When interstitial Cu in Al8SbAs7 in F-43m (an ordered alloy) is calculated with DFT-HSE06 (remark: a lower state may be missing; this method missed its lab check), the most positive thermodynamically stable charge state is 1 e and the lower end of the stable charge-state range is 0.00 e.
When Bi on La's site in rhombohedral LaAlO3 in R-3c is calculated with r2SCAN with HSE06 band edges (remark: a further charge may be stable), the most positive thermodynamically stable charge state is 0.00 e.